Simulation summary

Formula, Space group, Case, Functional, Remark, Result
BiO₄Sb, "Cmcm, #63", -, LDA, doubtful, mean nearest-neighbour distance 2.016 angstrom; lattice parameter b 14.92 angstrom; mean distance between the antimony site and the 6 closest atoms 1.967 angstrom
Ru₅Ta₃W₂, "P2/m, #10", "ε_biax = +2% in the (001) plane, all other strains zero", GGA-PBE, -, mean nearest-neighbour distance 2.663 angstrom; minimum first-shell coordination distance d_min of Ru 2.645 angstrom; longest Ru–neighbour distance in the first coordination sphere 3.152 angstrom
vacancy-ordered double perovskite Cs2TeCl6, Fm-3m, "+2% biaxial strain in the (001) plane, other dimensions held", GGA-PBEsol, -, mean nearest-neighbour distance 2.808 angstrom; minimum first-shell coordination distance d_min of Cl 2.544 angstrom; longest Cl–neighbour distance in the first coordination sphere 2.549 angstrom
Hf2RuNb2N5, R3m, on the lattice of Hf2ZrNb2N5, GGA-PBEsol, -, mean nearest-neighbour distance 2.180 angstrom; mean distance between the ruthenium site and the 6 closest atoms 2.171 angstrom
BiN₂OSb, "Cc, #9", shear strain of +3.6% between the [010] and [001] directions, GGA-PBEsol, -, mean nearest-neighbour distance 2.113 angstrom; minimum first-shell coordination distance d_min of N 2.098 angstrom; longest N–neighbour distance in the first coordination sphere 2.492 angstrom
ordered In₀.₁₂₅Ga₀.₈₇₅Te₀.₃₇₅Se₀.₆₂₅, "P3m1, #156", shear strain of +1.12% between the [112̄0] and [0001] directions, PBE+D3(BJ), -, mean nearest-neighbour distance 2.531 angstrom; minimum first-shell coordination distance d_min of In 2.619 angstrom; longest In–neighbour distance in the first coordination sphere 2.635 angstrom
Al₂GaN₃, "P3̄m1, #164", "ε_biax = +3.6% in the (101̄0) plane, all other strains zero", GGA-PBEsol, -, mean nearest-neighbour distance 2.067 angstrom; minimum first-shell coordination distance d_min of Ga 2.121 angstrom; longest Ga–neighbour distance in the first coordination sphere 2.151 angstrom
Cl₆MnRu, -, two-dimensional structure, GGA-PBEsol, doubtful, mean nearest-neighbour distance 2.332 angstrom; vertical height h between the lowest and highest atoms 2.623 angstrom; unit cell dimension a 5.978 angstrom; mean distance between the manganese site and the 6 closest atoms 2.355 angstrom
LaRbS₂, "R3̄m, #166", "[0001] axis strained by +1.6%, remaining dimensions unchanged", GGA-PBEsol, -, mean nearest-neighbour distance 3.014 angstrom; minimum first-shell coordination distance d_min of Rb 3.382 angstrom; longest Rb–neighbour distance in the first coordination sphere 3.382 angstrom
MnFeCoIn, F-43m, -, GGA-PBEsol, -, mean nearest-neighbour distance 2.565 angstrom; unit cell dimension a 5.923 angstrom; mean distance between the indium site and the 8 closest atoms 2.565 angstrom
TiB, Pnma, +4.5% shear strain between [001] and [010], GGA-PBEsol, -, mean nearest-neighbour distance 2.042 angstrom; minimum first-shell coordination distance d_min of B 1.780 angstrom; longest B–neighbour distance in the first coordination sphere 1.832 angstrom
Pb₄Se₄SnTe, "R3m, #160", "ε_biax = -2.25% in the (0001) plane, all other strains zero", rev-vdW-DF2, -, mean nearest-neighbour distance 3.034 angstrom; minimum first-shell coordination distance d_min of Pb 3.035 angstrom; longest Pb–neighbour distance in the first coordination sphere 3.187 angstrom
MoSe₂, -, "two-dimensional structure, strained +2.25% along both in-plane axes", r²SCAN, -, mean nearest-neighbour distance 2.550 angstrom; vertical height h between the lowest and highest atoms 3.262 angstrom; minimum first-shell coordination distance d_min of Mo 2.550 angstrom; longest Mo–neighbour distance in the first coordination sphere 2.550 angstrom
AlAs₃Ga₆P₄, "R3m, #160", lattice fixed to that of In₆AlP₄As₃, GGA-PBEsol, -, mean nearest-neighbour distance 2.534 angstrom; mean distance between the gallium site and the 4 closest atoms 2.564 angstrom
MnSb₂Si, "P3m1, #156", "ε_biax = +3% in the (0001) plane, all other strains zero", LDA, -, mean nearest-neighbour distance 2.596 angstrom; minimum first-shell coordination distance d_min of Mn 2.579 angstrom; longest Mn–neighbour distance in the first coordination sphere 2.604 angstrom
CdS₃Sn₂, "P3̄m1, #164", lattice fixed to that of Sn₂GeS₃, GGA-PBE, -, mean nearest-neighbour distance 2.835 angstrom; mean distance between the cadmium site and the 6 closest atoms 2.774 angstrom